DFT results

| crystal | symmetry | case | functional | remark | result | measured |
|---|---|---|---|---|---|---|
| orthorhombic ordered Mg0.5Cd0.5Se | Pna21 | temperature: 300 | DFT (r2SCAN) | - | lattice thermal conductivity in its best direction at 300 K by the Boltzmann equation in r2SCAN 5.27 W/(m K); mean lattice thermal conductivity with one isotope of each element at 300 K by the Boltzmann equation in r2SCAN 4.91 W/(m K); share of the heat-carrying phonons' scattering that is by four-phonon collisions at 300 K by the Boltzmann equation in r2SCAN 17.2 %; free path beyond which half of the heat is carried at 300 K by the Boltzmann equation in r2SCAN 124.1 nm; lattice thermal conductivity along a at 300 K by the Boltzmann equation in r2SCAN 4.49 W/(m K); lattice thermal conductivity along b at 300 K by the Boltzmann equation in r2SCAN 4.62 W/(m K) | - |
| tetragonal strontium orthostannate | P42/ncm | - | DFT (r2SCAN) | - | lattice thermal conductivity in its best direction at 300 K by the Boltzmann equation in r2SCAN 2.74 W/(m K) | - |
| rhombohedral ordered ZnSe0.25S0.75 | R3m | - | r2SCAN+rVV10 | - | lattice thermal conductivity in its best direction at 300 K by the Boltzmann equation in r2SCAN 19.81 W/(m K) | - |
| tetragonal Ag2MgSiTe4 | I-4 | temperature: 300 | DFT (r2SCAN) | - | lattice thermal conductivity in its best direction at 300 K by the Boltzmann equation in r2SCAN 0.99 W/(m K); mean lattice thermal conductivity with one isotope of each element at 300 K by the Boltzmann equation in r2SCAN 1.00 W/(m K); share of the heat-carrying phonons' scattering that is by four-phonon collisions at 300 K by the Boltzmann equation in r2SCAN 23.0 %; free path beyond which half of the heat is carried at 300 K by the Boltzmann equation in r2SCAN 56.4 nm; lattice thermal conductivity along a at 300 K by the Boltzmann equation in r2SCAN 0.99 W/(m K); lattice thermal conductivity along b at 300 K by the Boltzmann equation in r2SCAN 0.99 W/(m K) | - |
| kesterite CZTSe | I-4 | temperature: 300 | DFT (r2SCAN) | without scattering by electrons | lattice thermal conductivity in its best direction at 300 K by the Boltzmann equation in r2SCAN 7.51 W/(m K); mean lattice thermal conductivity with one isotope of each element at 300 K by the Boltzmann equation in r2SCAN 7.27 W/(m K); lattice thermal conductivity along a at 300 K by the Boltzmann equation in r2SCAN 7.05 W/(m K); lattice thermal conductivity along b at 300 K by the Boltzmann equation in r2SCAN 7.05 W/(m K); lattice thermal conductivity along c at 300 K by the Boltzmann equation in r2SCAN 7.51 W/(m K) | thermal conductivity = 3.2 W/(m K) |
| KMgAsO4 | R-3 | - | DFT (r2SCAN) | - | lattice thermal conductivity in its best direction at 300 K by the Boltzmann equation in r2SCAN 5.13 W/(m K) | - |
| NaPt2Se3 | P63mc | - | r2SCAN+rVV10 | - | lattice thermal conductivity in its best direction at 300 K by the Boltzmann equation in r2SCAN 4.43 W/(m K) | - |
| monoclinic lanthanum tantalum oxide LaTa3O9 | P21/m | - | DFT (r2SCAN) | - | lattice thermal conductivity in its best direction at 300 K by the Boltzmann equation in r2SCAN 1.81 W/(m K) | - |
| tetragonal ordered Mg0.5Hg0.5SiP2 | I-4 | - | DFT (r2SCAN) | - | lattice thermal conductivity in its best direction at 300 K by the Boltzmann equation in r2SCAN 7.39 W/(m K) | - |
| orthorhombic MgGa2GeN4 | Pmn21 | temperature: 300, grain: 20 | DFT (r2SCAN) | - | lattice thermal conductivity in its best direction at 300 K by the Boltzmann equation in r2SCAN 97.11 W/(m K); mean lattice thermal conductivity with one isotope of each element at 300 K by the Boltzmann equation in r2SCAN 99.15 W/(m K); share of the heat-carrying phonons' scattering that is by four-phonon collisions at 300 K by the Boltzmann equation in r2SCAN 2.6 %; free path beyond which half of the heat is carried at 300 K by the Boltzmann equation in r2SCAN 466.3 nm; lattice thermal conductivity along a at 300 K by the Boltzmann equation in r2SCAN 92.13 W/(m K); lattice thermal conductivity along b at 300 K by the Boltzmann equation in r2SCAN 87.38 W/(m K) | - |
| SrBiO3 | R3 | - | DFT (r2SCAN) | - | lattice thermal conductivity in its best direction at 300 K by the Boltzmann equation in r2SCAN 2.49 W/(m K) | - |
| orthorhombic uranium titanium niobium oxide UTiNb2O10 | Fddd | - | DFT (r2SCAN) | - | lattice thermal conductivity in its best direction at 300 K by the Boltzmann equation in r2SCAN 3.18 W/(m K) | - |